ZrC (zirconium carbide) [Fm-3m], Sc diffusing by the vacancy mechanism, occupying the Zr lattice site, associated with a missing Zr atom by optB86b-vdW on r²SCAN geometries (remark: the same calculation in r2SCAN missed its lab check; a lower path may be missing) => activation energy of diffusion at a fixed vacancy concentration 4.57 eV
amorphous Ga-Zn oxide (Ga:Zn = 1:5), O atom (bonded to 1 Ga and 3 Zn at 1.85 to 2.14 Å), defect-free, quenched sample 6 by LAK on r²SCAN geometries (remark: such values missed their lab check; a learned potential made the glass) => quadrupole coupling C_Q of ¹⁷O -3.24 MHz
cyclo[C(CH3)(SiH2)CHCHCHCH] adsorbed on Si-terminated HfSi(210) (axes b < c < a) by rev-vdW-DF2 => shortest bond from adsorbate Si to surface Si 2.74 Å, shortest bond from adsorbate Si to surface Hf 2.74 Å, shortest bond from adsorbate H to surface Hf 2.10 Å, shortest bond from adsorbate C to surface Si 1.94 Å, shortest bond from adsorbate C to surface Hf 2.42 Å, longest C-C bond length within the adsorbate 1.54 Å
β-Ga2O3 [C2/m], Br on O's site, charge +2, spin 1/2, on the O site with 3 Ga at a mean 1.91 Å, about C1 symmetry, nucleus: Ga with 5 O at 1.90 to 2.05 Å and 1 Br at 2.64 Å, 4.91 Å from the atom with the most spin by HSE06 (remark: this charge is never the stable one; the isotropic part lacks core polarization) => principal ⁶⁹Ga hyperfine value (smallest in size) -14.1 MHz, principal ⁶⁹Ga hyperfine value (middle in size) -24.1 MHz, principal ⁶⁹Ga hyperfine value (largest in size) -24.6 MHz
a-HfO<sub>2</sub>/a-SiO<sub>2</sub> stack, O atom (bonded to 2 Si at 1.59 to 1.64 Å with an angle of 124°; 2.7 Å from the defect's centre; 2.2 Å into the amorphous SiO2 from the interface) at an O vacancy with added 2 F (charge 0; 0.5 Å into the amorphous HfO2 from the interface) in a stack by HSE06 ΔSCF (remark: atoms' shifts narrowly missed their lab check; one small model of the interface; includes a wider rearrangement of the stack) => core-level O 1s binding-energy shift (relative to the same atom without the defect) 0.63 eV
sinoite (disilicon dinitride oxide), Sc incorporated on the Si sublattice, q = 0, S = 1/2, approximately C1 symmetry by DD-PBE0 on HSE06 geometries => net spin on all the N atoms 0.94 electrons, net spin on all the O atoms 0.06 electrons, net spin on all the Sc atoms -0.01 electrons, net spin on all the Si atoms 0.00 electrons
amorphous ternary oxide containing indium and zinc in a mole ratio of 1 to 5, Zn atom (bonded to 4 O; 3.19 Å from the defect) at an O vacancy (charge 0; the missing O was bonded to 4 Zn; nearest metals Zn at 1.7 Å, Zn at 1.8 Å, Zn at 1.9 Å, Zn at 2.1 Å and Zn at 3.2 Å) by HSE06 on r²SCAN geometries (remark: such values missed their lab check; a learned potential made the glass; it may ionize in a larger cell) => quadrupole coupling C_Q of ⁶⁷Zn 12.0 MHz
Al<sub>3</sub>Sc (scandium trialuminide) [Pm-3m], Be incorporated on the Sc sublattice, chemical potentials bounded by the elemental phases or spontaneous vacancy formation, competing compounds not considered by RPBE on r²SCAN geometries (remark: not checked against measurements) => solution energy (Al-rich, Be from bulk Be) 1.48 eV, solution energy (Sc-rich, Be from bulk Be) 3.23 eV